{"formula": "cubic TaRuCoMg", "sg": "No. 216", "xc": "hybrid DFT (HSE06)", "remark": "doubtful: it includes the strain energy of another functional's geometry", "E_f [eV/atom]": -0.3}
{"formula": "Ti3In", "sg": "I4/mmm", "xc": "hybrid DFT (HSE06)", "remark": "doubtful: it includes the strain energy of another functional's geometry", "E_f [eV/atom]": -0.1}
{"formula": "Cd2Zn3S3Se2", "sg": "R3m", "xc": "DFT-PBEsol", "E_f [eV/atom]": -0.7}
{"formula": "orthorhombic KVBr5Cl", "sg": "No. 44", "xc": "DFT (r2SCAN)", "E_f [eV/atom]": -1.2}
{"formula": "orthorhombic AgInSeTe", "sg": "No. 24", "xc": "DFT-PBEsol", "E_f [eV/atom]": -0.3}
{"formula": "hexagonal VSn", "sg": "No. 191", "xc": "DFT (r2SCAN)", "E_f [eV/atom]": -0.1}
{"formula": "hexagonal Zr4GaSnC2", "sg": "No. 187", "xc": "AM05", "E_f [eV/atom]": -0.8}
{"formula": "monoclinic Rb2K2Ag2AsP", "sg": "No. 6", "xc": "DFT (LDA)", "E_f [eV/atom]": -0.4}
{"formula": "tetragonal Na2ZnSiTe4", "sg": "No. 82", "xc": "r²SCAN+D4", "remark": "doubtful: it includes the strain energy of another functional's geometry", "E_f [eV/atom]": -0.6}
{"formula": "tetragonal CaCu2SiSe4", "sg": "No. 121", "xc": "BEEF-vdW", "E_f [eV/atom]": -0.7}
{"formula": "tetragonal Li2TeBr4I2", "sg": "No. 87", "xc": "DFT (r2SCAN)", "E_f [eV/atom]": -0.9}
{"formula": "orthorhombic V2Pt", "sg": "No. 69", "xc": "DFT (r2SCAN)", "E_f [eV/atom]": -0.4}
{"formula": "SrY2Te4", "sg": "P2/m", "xc": "SevenNet-0 (machine-learned potential)", "E_f [eV/atom]": -1.6}
{"formula": "cubic CsKSe", "sg": "No. 216", "xc": "DFT-PBEsol", "E_f [eV/atom]": -1.1}
{"formula": "rhombohedral HgIn4Sb4S", "sg": "No. 160", "xc": "PET-OMat-S (machine-learned potential)", "E_f [eV/atom]": -0.1}
{"formula": "hexagonal Sc3Rh2In3", "sg": "No. 189", "xc": "WC", "remark": "doubtful: it includes the strain energy of another functional's geometry", "E_f [eV/atom]": -0.7}